Simulation summary

MgAl2B6 (space group P6/mmm) by HSE06 hybrid DFT (remark: doubtful: it includes the strain energy of another functional's geometry) -> heat of formation -0.12 eV per atom
In3Al3P2As4 (space group C222) by r2SCAN+D3(BJ)-ATM -> heat of formation -0.50 eV per atom
FeRhNi2 (space group P4/mmm) by DFT-LDA (remark: doubtful: it includes the strain energy of another functional's geometry) -> heat of formation 0.00 eV per atom
BaNi2Zn3 (space group Cmcm) by DFT (PBEsol) -> heat of formation -0.23 eV per atom
SnGeSe4 (space group C2/c) by DFT-LDA (remark: doubtful: it includes the strain energy of another functional's geometry) -> heat of formation -0.22 eV per atom
LaH2Cl (space group R-3m), atomically thin sheet, number of layers: 1 by PBEsol+D3 (remark: doubtful: it includes the strain energy of another functional's geometry) -> heat of formation -1.37 eV per atom
CaSb (space group R3m) by HSE06 hybrid DFT (remark: doubtful: it includes the strain energy of another functional's geometry) -> heat of formation -0.94 eV per atom
PbCdSn2Se3S (space group Cm) by PET-MAD-S 1.6 (machine-learned potential) -> heat of formation -0.54 eV per atom
LuSc3C3 (space group Cc) by DFT (PBEsol) -> heat of formation -0.51 eV per atom
AlS (space group Pnnm) by r2SCAN meta-GGA -> heat of formation -0.99 eV per atom
Pt2Ni3 (space group Pm) by HSE06 hybrid DFT (remark: doubtful: it includes the strain energy of another functional's geometry) -> heat of formation -0.31 eV per atom
TaMo3S4Se4 (space group Pm), atomically thin sheet, number of layers: 1 by DFT-LDA (remark: doubtful: it includes the strain energy of another functional's geometry) -> heat of formation -0.88 eV per atom